- loss of one H atom from adsorbed COH to the Al/Sc-terminated Al3Sc(111) surface, leaving CO* and H*: optB88-vdW//rev-vdW-DF2 (remark: the same calculation in rev-vdW-DF2 missed its lab check) intrinsic activation energy of the surface step, from the adsorbed reactant 0.58 eV
- loss of one H atom from adsorbed SiH2Cl to the Ir(111) surface, leaving SiHCl* and H*: rev-vdW-DF2 (remark: this method missed its lab check; the saddle is mainly another motion than the bond's breaking) intrinsic activation energy of the surface step, from the adsorbed reactant 0.07 eV